First-principles data

Compound  Symmetry  System  Theory  Remark  Result  experimental value
MnO<sub>3</sub>Si  C2/c, No. 15  -  r2SCAN+U  -  density 3.75 g/cm³; energy above competing phases 5 meV/atom  MnO3Si (triclinic, P-1): density 3.71 g/cm³
FeMnSe<sub>3</sub>Sn  P4/nmm, No. 129  -  r2SCAN+rVV10  -  density 5.36 g/cm³; energy above competing phases 174 meV/atom; cohesive energy 3.75 eV/atom  -
FeO<sub>4</sub>Os  Pnc2, No. 30  -  r2SCAN+U  -  largest atomic moment 3.84 μB; magnetisation 0.00 T; lead of parallel spins over the best other order -90 meV per magnetic atom  -
GaNbO<sub>5</sub>Sb  C2/c, No. 15  -  r2SCAN+rVV10  -  density 6.04 g/cm³; energy above competing phases 60 meV/atom; cohesive energy 5.57 eV/atom  -
InMg<sub>4</sub>PSe<sub>4</sub>  Cmc2<sub>1</sub>, No. 36  -  r2SCAN+rVV10  -  density 3.56 g/cm³; energy above competing phases 63 meV/atom; cohesive energy 3.61 eV/atom  -
F<sub>2</sub>Li<sub>3</sub>MnO<sub>2</sub>  Cc, No. 9  -  r2SCAN+U  -  shear modulus 67 GPa; Young's modulus 163 GPa  -
wurtzite-derived N<sub>2</sub>TiZn  -  reaction: uptake_O2  the RPA on a reaction (on r2SCAN's orbitals, with some energies from r2SCAN)  with the correction of another form of a product  energy given off on taking up O2 by the RPA 6.37 eV per molecule  -
Fe<sub>2</sub>MnPd  P4/mmm, No. 123  -  r2SCAN meta-GGA  -  energy of formation -0.25 eV per atom  -
Mg<sub>7</sub>Mn<sub>5</sub>O<sub>16</sub>V<sub>4</sub>  P-4m2, No. 115  -  r2SCAN+U  -  shear modulus 101 GPa; Young's modulus 252 GPa  -
ordered PrMn<sub>2</sub>Ge<sub>0.25</sub>Si<sub>0.75</sub>C  Pm, No. 6  -  DFT (PBEsol)  -  energy of formation -0.37 eV per atom  -
In<sub>7</sub>Si<sub>2</sub>  P4/mmm, No. 123  -  r2SCAN meta-GGA  -  volume 24.3 Å³ per atom  -
Mn<sub>2</sub>Sc<sub>3</sub>Si<sub>3</sub>  Cmcm, No. 63  -  r2SCAN meta-GGA  -  gain of a spin spiral over the lowest collinear order 0.0 meV per magnetic atom; twist of the spin spiral 0 ° per nm; angle from collinear of the spiral's nearest spins that turn 0.00 °  -
O<sub>7</sub>V<sub>2</sub>W  P-1, No. 2  -  r2SCAN+U+rVV10  -  net moment 0.00 μB per atom  -
MgPdTe  F-43m  -  r2SCAN with spin-orbit coupling  -  inversion energy by r2SCAN (negative if inverted) -1.38 eV  -
NiTe<sub>5</sub>Ti<sub>2</sub>  C2/m, No. 12  -  r2SCAN+rVV10  -  density 6.20 g/cm³; energy above competing phases 71 meV/atom; cohesive energy 4.02 eV/atom; states at Fermi level 0.38 per eV per atom  -
ClO<sub>3</sub>TeY<sub>3</sub>  R3m, No. 160  -  a fit to the RPA's screening (on r2SCAN's bands)  -  inverse range of the screening 1.33 Å⁻¹  -